Compound & Space group & Method & Result & experiment \\
\hline
BaLa$_2$CrS$_5$ & I4/mcm, #140 & PBE & theoretical density 4.75 g cm⁻³; E$_{hull}$ (compound itself excluded from the hull) 54 meV/atom; atomization energy per atom 5.11 eV atom⁻¹; electronic density of states at the Fermi level N(E$_F$) 0.67 per eV per atom & - \\
Na$_5$Co$_2$F$_{12}$ & P$\bar{1}$, #2 & r2SCAN+U & theoretical density 3.24 g cm⁻³; E$_{hull}$ (compound itself excluded from the hull) 5 meV/atom & - \\
NaMo2O2(PO4)(P2O7) & P-1 & r2SCAN+U & theoretical density 3.37 g cm⁻³; E$_{hull}$ (compound itself excluded from the hull) 6 meV/atom & - \\
chromium tritelluride & R$\bar{3}$, #148 & r2SCAN+rVV10 & theoretical density 6.67 g cm⁻³; E$_{hull}$ (compound itself excluded from the hull) 182 meV/atom; atomization energy per atom 2.92 eV atom⁻¹; electronic density of states at the Fermi level N(E$_F$) 0.63 per eV per atom & - \\
platinum manganese & Imma, #74 & r2SCAN & theoretical density 14.11 g cm⁻³; E$_{hull}$ (compound itself excluded from the hull) 25 meV/atom; atomization energy per atom 5.19 eV atom⁻¹; electronic density of states at the Fermi level N(E$_F$) 0.17 per eV per atom & - \\
scheelite-type PWO & - & PBE & theoretical density 8.03 g cm⁻³; E$_{hull}$ (compound itself excluded from the hull) -54 meV/atom; atomization energy per atom 5.91 eV atom⁻¹ & density = 8.3 g/cm³ (scheelite, single crystal) \\
RbCuMnF$_6$ & P$\bar{1}$, #2 & r2SCAN+U & theoretical density 3.88 g cm⁻³; E$_{hull}$ (compound itself excluded from the hull) 97 meV/atom & - \\
Rb2KMnF6 & I4/mmm & r2SCAN+U & theoretical density 3.61 g cm⁻³ & - \\
delafossite CuCoO$_2$ & - & r2SCAN & theoretical density 6.56 g cm⁻³; E$_{hull}$ (compound itself excluded from the hull) -61 meV/atom; atomization energy per atom 4.69 eV atom⁻¹ & - \\
Co$_{21}$Ir$_2$B$_6$ & Fm$\bar{3}$m, #225 & r2SCAN & theoretical density 9.87 g cm⁻³; E$_{hull}$ (compound itself excluded from the hull) 32 meV/atom; atomization energy per atom 5.28 eV atom⁻¹; electronic density of states at the Fermi level N(E$_F$) 0.82 per eV per atom & - \\
SrSnN$_2$ & R$\bar{3}$m, #166 & r2SCAN & theoretical density 6.74 g cm⁻³; atomization energy per atom 4.07 eV atom⁻¹ & - \\
CeAs5 & P21/m & r2SCAN & theoretical density 5.89 g cm⁻³; atomization energy per atom 3.60 eV atom⁻¹; electronic density of states at the Fermi level N(E$_F$) 0.09 per eV per atom & - \\
Mg2CdSb2 & Cm & r2SCAN+rVV10 & theoretical density 4.63 g cm⁻³; atomization energy per atom 2.41 eV atom⁻¹ & - \\
Na$_2$RuNbO$_6$ & C2/m, #12 & r2SCAN+rVV10 & theoretical density 4.96 g cm⁻³; E$_{hull}$ (compound itself excluded from the hull) 6 meV/atom; atomization energy per atom 5.38 eV atom⁻¹; electronic density of states at the Fermi level N(E$_F$) 0.04 per eV per atom & - \\
V$_3$Fe$_2$RuSb$_3$ & Imm2, #44 & r2SCAN+rVV10 & theoretical density 8.00 g cm⁻³; E$_{hull}$ (compound itself excluded from the hull) 59 meV/atom; atomization energy per atom 4.59 eV atom⁻¹; electronic density of states at the Fermi level N(E$_F$) 0.10 per eV per atom & - \\
ThHfIr$_2$ & P2$_1$/m, #11 & r2SCAN & theoretical density 15.99 g cm⁻³; E$_{hull}$ (compound itself excluded from the hull) 82 meV/atom; atomization energy per atom 7.63 eV atom⁻¹; electronic density of states at the Fermi level N(E$_F$) 0.65 per eV per atom & - \\
Tl$_2$CrBr$_4$ & Cmce, #64 & r2SCAN+rVV10 & theoretical density 5.91 g cm⁻³; E$_{hull}$ (compound itself excluded from the hull) 21 meV/atom; atomization energy per atom 3.01 eV atom⁻¹ & - \\
YCuS$_2$ & P2$_1$2$_1$2$_1$, #19 & r2SCAN & theoretical density 4.20 g cm⁻³; E$_{hull}$ (compound itself excluded from the hull) 41 meV/atom; atomization energy per atom 5.04 eV atom⁻¹ & - \\
bromine trifluoride & Cmc2$_1$, #36 & r2SCAN+rVV10 & theoretical density 3.81 g cm⁻³; E$_{hull}$ (compound itself excluded from the hull) -27 meV/atom; atomization energy per atom 1.99 eV atom⁻¹ & - \\
hexagonal perovskite rubidium nickel chloride & - & r2SCAN+rVV10 & theoretical density 3.47 g cm⁻³; E$_{hull}$ (compound itself excluded from the hull) -34 meV/atom; atomization energy per atom 3.58 eV atom⁻¹ & - \\
HfS3 & P21/m & r2SCAN & theoretical density 5.38 g cm⁻³; E$_{hull}$ (compound itself excluded from the hull) -18 meV/atom; atomization energy per atom 5.18 eV atom⁻¹ & density = 5.7 g/cm³ \\
BiKF₄ & I4₁/amd & r2SCAN & theoretical density 5.53 g cm⁻³; E$_{hull}$ (compound itself excluded from the hull) 30 meV/atom; atomization energy per atom 3.87 eV atom⁻¹ & - \\
bismuth metasilicate & P$\bar{1}$, #2 & r2SCAN & theoretical density 7.52 g cm⁻³; E$_{hull}$ (compound itself excluded from the hull) 16 meV/atom; atomization energy per atom 4.91 eV atom⁻¹ & - \\
Li6Ni13Si6O32 & P-1 & r2SCAN+U & theoretical density 4.82 g cm⁻³; electronic density of states at the Fermi level N(E$_F$) 0.24 per eV per atom & - \\
Rb$_5$GaSe$_4$ & P2$_1$/m, #11 & PBE & theoretical density 3.43 g cm⁻³; E$_{hull}$ (compound itself excluded from the hull) 49 meV/atom; atomization energy per atom 2.72 eV atom⁻¹ & - \\
Ag$_3$Sb & Pmmn, #59 & PBEsol & theoretical density 9.91 g cm⁻³; electronic density of states at the Fermi level N(E$_F$) 0.23 per eV per atom & Ag3Sb (phase not stated): density = 9.88 g/cm³ \\
Ba$_2$Ti$_5$O$_9$ & Pmm2, #25 & r2SCAN+U & theoretical density 5.49 g cm⁻³ & - \\
CrTiVO$_6$ & P4$_2$nm, #102 & PBE & theoretical density 4.48 g cm⁻³; E$_{hull}$ (compound itself excluded from the hull) 72 meV/atom; atomization energy per atom 6.15 eV atom⁻¹; electronic density of states at the Fermi level N(E$_F$) 0.02 per eV per atom & - \\
Mn$_3$Rh$_4$Sn & I4/mmm, #139 & r2SCAN & theoretical density 9.85 g cm⁻³; atomization energy per atom 4.87 eV atom⁻¹; electronic density of states at the Fermi level N(E$_F$) 0.473 per eV per atom & - \\
KCuF$_4$ & I4/mcm, #140 & r2SCAN & theoretical density 3.23 g cm⁻³; E$_{hull}$ (compound itself excluded from the hull) 43 meV/atom; atomization energy per atom 3.53 eV atom⁻¹ & - \\
Be$_3$SiB$_2$ & P$\bar{4}$m2, #115 & r2SCAN & theoretical density 2.48 g cm⁻³; E$_{hull}$ (compound itself excluded from the hull) 14 meV/atom; atomization energy per atom 4.78 eV atom⁻¹ & - \\
Gd$_6$SiSb$_2$ & P$\bar{6}$2m, #189 & PBE & theoretical density 7.94 g cm⁻³; E$_{hull}$ (compound itself excluded from the hull) -26 meV/atom; atomization energy per atom 4.36 eV atom⁻¹; electronic density of states at the Fermi level N(E$_F$) 1.35 per eV per atom & - \\